Simulation summary

crystal  case  functional  remark  initial-state Al 2p binding-energy shift from the perfect crystal (one atom 2.8 Å from the defect's centre) [eV]  initial-state Al 2p binding-energy shift from the perfect crystal (mean over 3 atoms 2.9 Å from the defect's centre) [eV]  initial-state Al 2p binding-energy shift from the perfect crystal (mean over 2 atoms 3.3 Å from the defect's centre) [eV]
sapphire (Al₂O₃)  Mo-on-Al substitution, in the q = +3 charge state  DFT-r2SCAN  such values missed their lab check, which had only other elements  1.53  1.40  1.19